[PW6B95-D3(BJ)//ωB97X-D3(BJ)] the reactant complex of the gas-phase ligand exchange MoO2I2 + BH3 → MoH(O)2I + BH2I, singlet (remark: not checked against measurements): H − H(separated reactants) at 298 K = -95.8 kJ mol⁻¹
[RPBE on r2SCAN geometries] VN (P-6m2), vacancy-mediated Ru diffusion, on the V sublattice, in a pair with one V vacancy (remark: the same calculation in r2SCAN missed its lab check): extrinsic diffusion activation energy (fixed vacancy concentration) = 2.26 eV
[rev-vdW-DF2] (11-20)-oriented 4H-SiC with hydrogen surface termination outside the reaction site, band of the bend of SiH bonded to three C (mixed with the motion of the slab's own bonds; skeletal bend at C bonded to four Si; the 3rd highest in wavenumber of 3 such; one mode per cell) at the reacting site after the step SiH4(g) → SiH3* + H* (at two bonded surface atoms (bare Si and bare C)), 1.1 nm² per periodic cell (remark: not checked against measurements; the product may have lower forms; less sure, as it couples to atoms that were held): infrared intensity I_⊥ (per cell, field perpendicular to the surface plane) = 0.6 km/mol
[HSE06 on r2SCAN+rVV10 geometries] polar orthorhombic (Pca21) HfO2 with W on 6.25% of the cation sites and compensating vacancies on 3.12% of the cation sites, stress-free, one quasi-random Hf29W2O64 cell, uniform polarization reversal with oxygen crossing the cation planes, through Pbcm (remark: not checked against measurements): barrier height for polarization switching = 180.6 meV per formula unit